U3Ni3Sb4 (I-43d): calculated and measured properties

Band gap
- measured: 0.27 eV (Y3Au3Sb4 type, polycrystal, thermal gap from exp(Eg/2kT) fit above about 230 K, resistivity and Hall effect)
- calculated, HSE06 hybrid DFT: 0.95 eV
- calculated, r2SCAN meta-GGA: 0.13 eV
- calculated, DFT (PBEsol): 0.00 eV
- calculated, DFT (PBE): 0.00 eV
- calculated, r2SCAN+rVV10: 0.18 eV